How well do first-principles methods describe Zr2Fe3Ge (P63/mmc)?

Lattice constant a. Calculations give 5.014 Å with DFT (r2SCAN), 4.913 Å with DFT (LDA) and 5.013 Å with DFT-PBE. Measurements give 5.02 Å (MgZn2 type).

Lattice constant c. Calculations give 8.174 Å with DFT-PBE, 8.307 Å with DFT (r2SCAN) and 7.905 Å with DFT (LDA). In the lab it is 8.169 Å (MgZn2 type).